Computed values

PBEsol gives Ga$_{8}$ZnNi$_{6}$ [#148] a near-Fermi-level density of states (DOS, window half-width ≈ 0.4 eV) of 0.316 states/eV per atom.
PBEsol+DMFT predicts that O substituting for N in V3Ga2N [P4132] (1 in 4) has a highest long-lived on-site d-electron moment in the paramagnetic (PM) phase of 0.280 μ_B and a maximum equal-time d-shell moment of 1.867 μ_B.
LDA gives Cu$_{7}$Ni$_{3}$ [#12] a near-Fermi-level density of states (DOS, window half-width ≈ 0.2 eV) of 0.604 states/eV per atom.
HSE06 predicts that an Ag dopant on a Ge site (next to 6 Pd and 3 Ti) in PdTiGe [#189] (1 in 9) (remark: doubtful: the average over energy may be far from the value at the Fermi level itself, and can even change the other way) has a near-Fermi-level density of states (DOS, window half-width ≈ 0.4 eV) of 0.443 states/eV per atom.
PBEsol gives the ZnCoRhTi (110) surface [#216] (6.2 Å film) a workfunction of 4.56 eV.
PET-OMAD-S (machine-learned potential) predicts that Au$_{2}$IrMg$_{3}$ [#123] has a cell volume per atom of 16.3 Å³/atom.
AK13 gives a Fe dopant on a vanadium site in V$_{2}$CaO$_{5}$ [#59] (1 in 8) (remark: not the ground state) a cell spin magnetic moment of 11 μ_B and a max. atomic spin moment m$_{s}$ of 3.977 μ_B.
r2SCAN predicts that a Cu dopant on a Fe site in Ir$_{7}$Fe [#139] (1 in 4) (remark: doubtful: it includes the strain energy of another functional's geometry) has a substitution energy E$_{sub}$ of 0.80 eV.
MACE-MPA-0 (machine-learned potential) predicts that a neutral Sn vacancy (site 2 of 2) in SnSi$_{5}$ [#156] (36-atom cell, Sn-rich) (remark: doubtful: a label or description may not fit the structure that was computed) has a formation enthalpy of 0.60 eV.
HSE06 gives the MgCs$_{2}$I$_{4}$ (100) surface [#139] (5.8 Å film) a computed energy band gap of 3.94 eV.
HISS gives the (100) surface of Ti5In2Bi [I4/mmm] (6.3 Å film) a workfunction of 4.15 eV.
HSE06 gives the LuSF (11$\bar{2}$0) surface [#166] (7.8 Å film) an ionization potential of 6.16 eV.
r2SCAN predicts that a neutral Pd vacancy (9-fold site) in Bi$_{2}$Pd$_{4}$Ca$_{3}$ [#12] (36-atom cell, from the pure elements) has a formation enthalpy of 0.96 eV.
HSE06 gives SnPb$_{2}$S$_{3}$ [#44] a computed minimum direct energy gap of 0.520 eV.
HSE06 predicts that a N dopant on an O site in CoCaC$_{2}$O$_{6}$ [#148] (1 in 24) has a computed width of the largest electronic gap close to E$_{F}$ of 2.938 eV, a computed highest occupied to lowest unoccupied eigenvalue gap of 2.938 eV, a cell spin magnetic moment of 13 μ_B and a max. atomic spin moment m$_{s}$ of 2.785 μ_B.
HSE06 predicts that ZnSc$_{3}$N [#167] has a computed energy band gap of 0.00 eV.